Calculated properties

Crystal	Symmetry	System	Theory	Cell volume per atom [A^3/atom]
ordered GaP<sub>0.5</sub>As<sub>0.5</sub>	P3m1	(0001) biaxial strain, ε = +3%	PBEsol	22.3